First-principles data

Within PBEsol, Ta3Ge (space group Pm-3m) is found to have a formation energy per atom of -0.1 eV per atom. Pb6C5Ge (space group P3m1) was studied in rev-vdW-DF2, where its formation energy per atom equals 1.3 eV per atom. Within PBEsol, La3Ir8Ag (space group R3m) is found to have a formation energy per atom of -0.4 eV per atom. Ag3V2SbO6 (space group C2/m) was studied in PBE+U, where its formation energy per atom equals -1.5 eV per atom.